First-principles data

HSE06 gives Zr3NbMg2C2 (P-3m1) (P3m1 order with 0% unlike pairs) a calculated band gap E_g of 0.00 eV.
BEEF-vdW predicts that AlBaCd₂ (Cmcm) has a DOS near E_F (about ±0.2 eV) of 0.638 states/eV per atom.
HSE06 predicts that Ge₆SSe₃Te₂ (P3m1) (+3% biaxial strain in (0001), no Poisson relaxation) has a mean nearest-neighbor separation of 2.718 Å and a min. Ge–1NN distance of 2.620 Å.
HSEsol predicts that C₄H₆N₄O₃Se₂ (P1̄) has an effective mass of electrons of 2.52 mₑ.
r²SCAN predicts that IrMoNi₃Rh₃ (P4̄m2) has a formation energy of 0.01 eV atom⁻¹.
HSE06 gives AuCs₄H₃ (Fmmm) (Fmm2 ordered phase) an energy relative to the ordered Pmmm structure of 1.606 meV/atom.
SG4 predicts that Sc2Ge2O5 (P-3m1) (remark: doubtful) has an average electronic part of the relative permittivity of 8.160 and a directionally averaged long-wavelength refractive index of 2.857.
r2SCAN+rVV10 predicts that HP1-SiS2 (P21/c) (+1.2% shear strain between [010] and [100]) has an effective mass of electrons of 0.65 mₑ.
r²SCAN gives Ga₂Ni₃Zn₃ (Pmmm) a V/N of 12.4 Å³/atom.
HSE06 predicts that AsGa₄P₃ (I4̄2m) has a calculated E_g (direct) of 2.247 eV and a median ħω of optical transitions of 5.328 eV.
PET-OMAD-S (machine-learned potential) predicts that B₂In₃N₅ (C2/m) has a formation energy of 0.30 eV atom⁻¹.
HSE06 predicts that VMo4S4Se6 (P3m1) has a calculated band gap E_g of 0.00 eV.